Simulation summary

Crystal	Space group	Case	Theory	Remark	Result	lab value
HfTi3O8	Cmmm	-	DFT (LDA)	-	theoretical lowest direct band-gap energy E$_{dir}$ 1.168 eV	-
BiNb$_2$SbS$_4$	P$\bar{3}$m1	-	DFT-PBE	-	crystallographic density D$_x$ 6.201 g/cm³; average nearest-neighbor distance 2.567 Å; unit cell dimension a 3.385 Å; c-axis lattice parameter 17.40 Å; mean distance between the antimony site and the 2 closest atoms 2.766 Å	-
wurtzite lithium fluoride	-	at 6 GPa	HSE06@PBE	-	theoretical bandgap 10.32 eV	LiF (Fm-3m) at ambient pressure: band gap = 14.2 eV (single crystal, direct)
InAlO$_3$	R32	ordering with R32 symmetry, 88% of pairs unlike	DFT-PBE	-	relative energy taking the R32 atomic ordering with 75% unlike-species pairs as zero 23.37 meV per atom	-
TiSiC$_2$	P3m1	+0.8% (11$\bar{2}$0) biaxial strain	revPBE	doubtful: the k-points may have missed a band edge, or a crossing of bands	theoretical lowest direct band-gap energy E$_{dir}$ 1.101 eV	-
LuVS$_4$	I4$_1$/amd	under uniaxial strain of -3% in the [110] direction	PET-OMat-S+D3(BJ) (machine-learned potential)	-	volume 22.4 Å3/atom	-
RhPtAl$_2$	P4/mmm	lattice fixed to that of RhNiAl$_2$	DFT-PBEsol	-	DOS within ~0.2 eV of E$_F$ 0.517 states/eV per atom; ⟨v$_F$⟩ 4.952 10⁵ m/s	-
VNbCB	R3m	under uniaxial strain of +3% in the [0001] direction	DFT-PBE	-	mean strain normal to the load axis -0.780 %	-